Computed values

When Ru(CH3)(CO)2 adsorbed on Ru(0001) is calculated with rev-vdW-DF2, the adsorbate net charge from Bader charge analysis is -0.84 e, the adsorption-induced work function shift Δφ for a surface area of 1.02 nm² per adsorbate is 0.00 eV and the harmonic ν_max of the adsorbate is 3057 cm^-1. We ran r2SCAN+rVV10 on tricarbonyl(1,3-cyclohexadiene)ruthenium adsorbed on Mo(110), with half a layer of O in threefold hollows (2×1) (undissociated, 0.89 molecules/nm²) (remark: at best metastable, as a reacted form is lower in r2SCAN+rVV10) and found that its Q_Bader(adsorbate), net is -1.21 e and its adsorbate-induced work-function shift, Δφ is -1.07 eV. We ran rev-vdW-DF2 on CH3C(O)NCH adsorbed on Ir(111) and found that its adsorbate net charge from Bader charge analysis is -0.48 e, its adsorption-induced work function shift Δφ for a surface area of 1.03 nm² per adsorbate is -1.28 eV and its harmonic ν_max of the adsorbate is 3068 cm^-1. We ran rev-vdW-DF2 on adsorbed CHC(O)O on Rh(211) and found that its adsorbate net charge from Bader charge analysis is -0.80 e, its adsorption-induced work function shift Δφ for a surface area of 1.07 nm² per adsorbate is 0.20 eV and its harmonic ν_max of the adsorbate is 2941 cm^-1. When atomic Cl adsorbed on Si-terminated NiSi2(111) precovered with 3.3 (EtCp) per nm² (A = 1.54 nm²) is calculated with rev-vdW-DF2 (remark: the layer rearranges into a lower form than its reference; the search may have missed a lower arrangement of the layer), the adsorbate net charge from Bader charge analysis is -0.73 e, the ΔWF on adsorption is 0.10 eV and the harmonic ν_max of the adsorbate is 288 cm^-1. We ran rev-vdW-DF2 on atomic Ti adsorbed on Si/Ti-terminated C54-TiSi2(131) (axes a < b < c) and found that its adsorbate net charge from Bader charge analysis is 0.92 e, its adsorption-induced work function shift Δφ for a surface area of 1.11 nm² per adsorbate is -0.39 eV and its harmonic ν_max of the adsorbate is 261 cm^-1. When I2 adsorbed on α-cristobalite SiO2(101) with 4.9 single silanols per nm² (coverage 0.61 per nm², intact) is calculated with r2SCAN+rVV10, the Q_Bader(adsorbate), net is 0.02 e and the shift in the local vacuum level above the surface upon adsorption is -0.04 eV. We ran r2SCAN+rVV10 on NbCl5/hydroxylated m-ZrO2(-111), bridging OH density 4.5 nm⁻² (undissociated, 0.75 molecules/nm²) (remark: a bond of the surface opens) and found that its Q_Bader(adsorbate), net is -0.45 e and its shift in the local vacuum level above the surface upon adsorption is 1.18 eV. We ran rev-vdW-DF2 on ScCp2 adsorbed on Al/Sc-terminated Al3Sc(111) and found that its adsorbate net charge from Bader charge analysis is 0.11 e, its adsorption-induced work function shift Δφ for a surface area of 2.03 nm² per adsorbate is -0.51 eV and its harmonic ν_max of the adsorbate is 3138 cm^-1. When CH3C(CH2)NCCH3/θ-CuAl2(001) (Al-terminated) is calculated with rev-vdW-DF2, the adsorbate net charge from Bader charge analysis is -2.21 e, the adsorption-induced work function shift Δφ for a surface area of 1.46 nm² per adsorbate is -0.37 eV and the harmonic ν_max of the adsorbate is 3032 cm^-1. We ran rev-vdW-DF2 on CCC adsorbed on Si-terminated Mo3Si(110) and found that its adsorbate net charge from Bader charge analysis is -2.20 e, its adsorption-induced work function shift Δφ for a surface area of 1.35 nm² per adsorbate is 0.06 eV and its harmonic ν_max of the adsorbate is 1716 cm^-1. When NH3 on the fluorinated anatase TiO2(101) surface, terminal F 5.2 nm⁻², bridging F 5.2 nm⁻² (undissociated, 0.86 molecules/nm²) is calculated with r2SCAN+rVV10, the Q_Bader(adsorbate), net is 0.19 e and the shift in the local vacuum level above the surface upon adsorption is -0.83 eV.